First-principles data

[DD-r2SCAN] 4H-carborundum, Si vacancy adjacent to interstitial F, charge-state-specific ground-state geometry (remark: not checked against measurements): charge-state -2 relaxation volume, Fermi level pinned to the valence band edge = 8.9 Å^3, defect relaxation volume in charge state -2 at EF = E_CBM = 7.9 Å^3, formation energy shift per percent of tensile biaxial (001) strain, q = -2, at EF = EV = -152 meV/%, minimum ∂E_form/∂ε over orientations, uniaxial tension along [100] with lateral relaxation, charge state -2, Fermi level at Ev = -77 meV/%, formation energy change per unit tensile strain under [100] uniaxial stress, highest value over orientations, q = -2, EF at the valence band maximum = -52 meV/%
[r2SCAN+rVV10//rev-vdW-DF2] H(ads) on CoAl(110) with Al/Co termination and 6.6 Cl(ads) per nm² already present, supercell area of 0.91 nm² (remark: the same calculation in rev-vdW-DF2 missed its lab check on clean surfaces; the slab's lower magnetic state isn't used): formation energy relative to H2(g) = -0.65 eV, ΔE_ads relative to the clean surface (positive = weaker adsorption) = 0.21 eV
[PBEsol] iron monoaluminide in Pm-3m, #221, under uniaxial tension along [100], all other stress components relaxed (remark: past the first instability in r2SCAN): Cauchy stress at 7.5% tensile strain = 11.6 GPa, Cauchy stress at 10% tensile strain = 14.4 GPa, Cauchy stress at 12.5% tensile strain = 16.7 GPa, Cauchy stress at 13.8% tensile strain = 17.6 GPa, Cauchy stress at 15% tensile strain = 17.8 GPa, Cauchy stress at 16.2% tensile strain = 17.3 GPa
[r2SCAN+rVV10] pristine Ir(111), band of the C-H stretch of CH3 bonded to N (the 3rd highest in wavenumber of 3 such; one mode per cell) at the reacting site before the step NMe2* + H* → HNMe2 (earlier: HNMe2 dissociates at a bond to H), 1.0 nm² surface cell: average interatomic distance in the bonds that stretch = 1.106 angstrom, interatomic force constant along the bond axis, from the Cartesian Hessian = 25.3 eV/Å²
[DD-PBE0 on HSE06 geometries] carbon in Fd-3m, #227, substitutional Al impurity adjacent to a vacancy, -1 charge state, S = 1, nearly D3d (remark: such values missed their lab check; not corrected for spin contamination): electron spin dipole-dipole part of the fine-structure parameter D = 931 MHz, magnitude of the transverse zero-field splitting from dipolar spin-spin coupling alone = 0.00 MHz
[LAK on r2SCAN geometries] amorphous indium-gallium oxide (1:1 In:Ga), O atom (neighbours Ga at 1.85 Å (which has 4 O), In at 2.00 Å (5 O), In at 2.03 Å (5 O); 2.68 Å from the defect) at an O vacancy holding one H (charge +1; as H on metal; the missing O was bonded to 3 In and 1 Ga; nearest metals Ga at 1.9 Å, In at 2.3 Å, In at 2.6 Å, In at 2.7 Å and Ga at 3.6 Å) (remark: such values missed their lab check; a learned potential made the glass): ¹⁷O QCC (C_Q) = 4.96 MHz, asymmetry parameter η of the electric field gradient tensor = 0.41
[r2SCAN ΔSCF on r2SCAN+rVV10 geometries] (101) face of alpha-cristobalite SiO2 carrying 4.9 hydroxyls per square nanometre as single silanols, O atom (in C3H9O4Si; bonded to 2 O) of the adsorbed product of the step O-SiMe2(OMe)* + O3 → O-SiMe(OMe)(OOOMe)* (earlier: SiMe2(OMe)2 binds at O-H and loses OMe as MeOH), areal coverage of 0.61 per square nanometer (remark: its lab check passed, but had no case like this; the product may have lower forms): O 1s BE shift from the substrate line (initial-state part only) = 3.39 eV
[PBEsol] titanium(III) nitride in Fm-3m, #225, open step edge running parallel to [11-2] on N-terminated (111) terraces, unreconstructed one-layer steps separated by 13.4 Å terraces on vicinal (7 11 9), minimum-energy edge termination in PBEsol with chemical potentials halfway between their limits, edge atom with fewest neighbors is N with 3, 1 fewer N per repeat length than bulk and terraces account for (remark: such dipoles came out smaller than the few measured ones): step-induced dipole moment μ per edge repeat (μ > 0 lowers the work function) = 2.528 D
[ωB97X-D3(BJ)] transition structure for formation of HfClI3 and TiCl3I via gas-phase ligand exchange of HfI4 with TiCl4, singlet pathway, elementary step 2 of 2: imaginary-mode wavenumber (magnitude) = 18 cm-1, Hirshfeld charge of the first reactant fragment = 0.06 e
[HSE06 on r2SCAN geometries] amorphous In-Ga-Zn-O (In:Ga:Zn = 3:2:1), Ga atom (bonded to 5 O; 2.44 Å from the defect) at interstitial H (charge -1; as a hydroxyl; nearest metals Ga at 2.4 Å, In at 2.8 Å, Zn at 2.9 Å, Zn at 3.0 Å and Ga at 3.6 Å) (remark: such values missed their lab check; a learned potential made the glass; it may ionize in a larger cell; metals trap two of the electrons, and in HSE06 such forms are almost never as stable as charge +1; includes a lasting rearrangement of the glass): ⁷¹Ga QCC (C_Q) = 18.8 MHz
[r2SCAN+rVV10] amorphous-phase HfAl2O5, reaction Al-O + H2 → Al-H + H-O of one molecule with one Al-O bond, at one 1.79 Å bond picked as typical, with the attacked Al bonded to 4 O, and the leaving O to 2 Al and 2 Hf at angles of 107°, 109° and 110° to the bond, with the molecule beside it, before it reacts (remark: a learned potential made the glass; other bonds change too): net Bader charge of the aluminum atom under attack = 2.49 e, net Bader charge on the departing O = -1.56 e, Bader charge of the molecule-derived attacking H = -0.18 e, net Bader charge on the transferring H = 0.12 e
[harmonic transition-state theory on optB88-vdW//rev-vdW-DF2] dissociation AlO* → Al* + O* on Al/Ru-terminated RuAl(110) (remark: the same calculation in rev-vdW-DF2 missed its lab check on barriers): log10 kf(200 °C) in s⁻¹ = 10.4, log10 kf(300 °C) in s⁻¹ = 10.8, log10 kf(400 °C) in s⁻¹ = 11.1, log10(k_rev/s⁻¹) at 300 °C, per site at unit coverages = 10.8
[PBEsol] hydroxylated (-111) face of monoclinic-phase HfO2 with singly coordinated OH at 2.3 nm⁻² and bridging OH at 2.3 nm⁻², band of the bend of OH bonded to two Hf (the 3rd highest in wavenumber of 3 such; one mode per cell) at the reacting site before the step O-H* + HfCp2Cl2 → O-Hf(C5H5)2Cl* + HCl, 1.3 nm² surface cell (remark: such values missed their lab check in r2SCAN+rVV10; other bonds also changed, which the equation doesn't show; less sure, as it couples to atoms that were held): band position (harmonic approximation) = 543 cm-1
[rev-vdW-DF2] the reaction Hacac* → acac* + H* on Co/Si-terminated CoSi2(110), Hacac: acetylacetone (enol), acac: acetylacetonate: TS O···H distance (bond cleavage) = 1.30 angstrom, imaginary frequency of the transition state (magnitude, rigid slab) = 1359 cm-1, Bader charge on the adsorbate in the transition state (net) = -1.98 e, ZPVE correction to the forward barrier height = -0.16 eV
[r2SCAN+rVV10] orthorhombic (Pca2_1) HfO2(111) ferroelectric capacitor with Ru(0001) electrodes at zero bias, 6 cation planes thick, hcp Ru strained to fit the film, abrupt single-domain model, polarization counted from cubic fluorite, with 1/2 O added for each outermost cation at its top interface, polarized toward the top interface, planes counted from the interface that the polarization points away from (remark: not checked against measurements): PDOS of cation plane 1 at the Fermi level = 0.092 per eV per cation, PDOS of cation plane 2 at the Fermi level = 0.0045 per eV per cation, PDOS of cation plane 3 at the Fermi level = 0.00021 per eV per cation, PDOS of cation plane 4 at the Fermi level = 6.4e-05 per eV per cation, PDOS of cation plane 5 at the Fermi level = 0.0012 per eV per cation, PDOS of cation plane 6 at the Fermi level = 0.031 per eV per cation
[r2SCAN] amorphous In-Ga-Zn-O (In:Ga:Zn = 1:3:6), Ga atom (bonded to 4 O at 1.81 to 1.87 Å), defect-free, melt-quenched sample 6 (remark: such values missed their lab check; a learned potential made the glass): ⁷¹Ga QCC (C_Q) = 24.3 MHz, asymmetry parameter η of the electric field gradient tensor = 0.52
[HSE06 on r2SCAN geometries] amorphous In-Ga-Zn-O (In:Ga:Zn = 10:1:1), O atom (bonded to 4 In at 2.19 to 2.32 Å), defect-free, melt-quenched sample 5 (remark: such values missed their lab check; a learned potential made the glass): ¹⁷O QCC (C_Q) = 2.93 MHz
[HISS] interstitial H near the interface of SiO2 on the polar faces of GaN, 4.8 Å into the GaN from interface 2, the N face, (000-1), of GaN against SiO2, bonded to 1 N at charge +1, bonded to 3 Ga at charge -1 (remark: one site in one model; the same calculation in HSE06 missed its lab check): effective U for charge state 0 = -1.81 eV
[r2SCAN ΔSCF on r2SCAN+rVV10 geometries] surface-hydroxylated anatase TiO2(001) (4.7 OH_t/nm²), C atom (bonded to 3 H and N; one of 2 alike) of intact adsorbed 1,3-dimethylimidazol-2-ylidene, areal coverage of 0.78 per square nanometer (remark: the real surface's full reconstruction is left out; at best metastable, as a reacted form is lower): C 1s core ionization energy (relative to the vacuum level of the surface with no adsorbate, calibrated using one experimental peak) = 291.40 eV
[r2SCAN] moly disilicide in I4/mmm, #139, Nb solute, chemical potentials bounded by the elemental phases or spontaneous vacancy formation, competing compounds not considered (remark: not checked against measurements; may not be converged with the cell's size; this route is in doubt): equilibrium activation energy for diffusion by the interstitial mechanism, relative to its most stable site (Mo-rich limit) = 8.60 eV, equilibrium activation energy for diffusion by the interstitial mechanism, relative to its most stable site (Si-rich limit) = 10.01 eV
[r2SCAN] amorphous In-Ga-Zn-O (In:Ga:Zn = 4:1:1), O atom (bonded to 3 In; 2.75 Å from the defect) at an O vacancy (charge +2; the missing O was bonded to 3 In; nearest metals In at 2.3 Å, In at 2.4 Å, In at 2.8 Å, In at 3.6 Å and In at 3.6 Å) (remark: not checked against measurements; a learned potential made the glass; includes a lasting rearrangement of the glass; without the cell's charged background, about 0.2 eV higher per unit of positive charge; with the core hole its sign may differ): initial-state O 1s binding energy relative to the average for oxygen in the defect-free film = -0.17 eV, O 1s BE shift (initial state only, same atom, defective minus pristine) = 0.39 eV
[HSE06 on r2SCAN geometries] interstitially incorporated Co in amorphous SnO2, net charge +2, mean of the cells (remark: not checked against measurements; a learned potential made the glass; a lower path may be missing): energy barrier to migrate 10 Å from the most stable site = 2.86 eV
[HSE06 ΔSCF] Si(001)–Si4O5N2 interface, Si atom (bonded to 2 O at 1.64 to 1.65 Å and 2 Si at 2.28 to 2.32 Å; bonded to the added O; 1.2 Å into the Si from the interface) at interstitial O (charge 0; 0.5 Å into the Si from the interface) in a stack (remark: atoms' shifts narrowly missed their lab check; one small model of the interface; the frozen core made Si's shifts 12% too large in test molecules): ΔEB(Si 2p) relative to the same atom in the defect-free system = 0.67 eV
[r2SCAN] fluorine diffusion along the Σ11 (113)[1-10] symmetric tilt grain boundary in face-centered cubic rhodium (remark: this method missed its lab check): Q ∥ [1-10] (incl. any defect formation) = 1.52 eV, Q ∥ [33-2] (incl. any defect formation) = 2.15 eV, minimum activation energy over directions, referenced to bulk diffusion = -0.94 eV, ΔQ + E_seg for the direction of lowest activation energy, with ΔQ = Qgb − Q_bulk = -1.75 eV